## Os2TiHf in Fm-3m
phonons alone in r²SCAN, at 300 K results
electronic mean free path ℓ at room temperature calculated with r²SCAN: 81.9 nm

## ScYS2 in R-3m
phonons alone in r²SCAN, at 300 K results
electronic mean free path ℓ at room temperature calculated with r²SCAN: 3.3 nm

## Cu2TiP in Cmcm
phonons alone in r²SCAN, at 300 K results
electronic mean free path ℓ at room temperature calculated with r²SCAN: 5.7 nm

## Zn2Pt3LiH in P4/mmm
phonons alone in r²SCAN, at 300 K results
electronic mean free path ℓ at room temperature calculated with r²SCAN: 29.3 nm

## TiThGe3 in P63/mmc
phonons alone in r²SCAN, at 300 K results
electronic mean free path ℓ at room temperature calculated with r²SCAN: 5.6 nm

## Mg3La in Fm-3m
phonons alone in r²SCAN, at 300 K results
electronic mean free path ℓ at room temperature calculated with r²SCAN: 9.0 nm

## Pd2Ga3 in P-3m1
phonons alone in r²SCAN, at 300 K results
electronic mean free path ℓ at room temperature calculated with r²SCAN: 9.0 nm

## fluorite-type NiSi2
phonons alone in r²SCAN, at 300 K results
electronic mean free path ℓ at room temperature calculated with r²SCAN: 14.0 nm

## Pd2IrLi3 in P-6m2
phonons alone in r²SCAN, at 300 K results
electronic mean free path ℓ at room temperature calculated with r²SCAN: 23.2 nm

## Mg2Ir3Al2 in I4/mmm
phonons alone in r²SCAN, at 300 K results
electronic mean free path ℓ at room temperature calculated with r²SCAN: 70.7 nm

## Sn2K in P63/mmc
phonons alone in r²SCAN, at 300 K results
electronic mean free path ℓ at room temperature calculated with r²SCAN: 4.5 nm

## Ag2BaGeSi in I4mm
phonons alone in r²SCAN, at 300 K results
electronic mean free path ℓ at room temperature calculated with r²SCAN: 9.0 nm

## Sc2SbTe in P63/mmc
phonons alone in r²SCAN, at 300 K results
electronic mean free path ℓ at room temperature calculated with r²SCAN: 6.1 nm

## Sn4Sb3 in R-3m
phonons alone in r²SCAN, at 300 K results
electronic mean free path ℓ at room temperature calculated with r²SCAN: 10.3 nm

## Y2SnTe in P4/mmm
phonons alone in r²SCAN, at 300 K results
electronic mean free path ℓ at room temperature calculated with r²SCAN: 18.5 nm

## Al3ZnIr4 in Im-3m
phonons alone in r²SCAN, at 300 K results
electronic mean free path ℓ at room temperature calculated with r²SCAN: 75.3 nm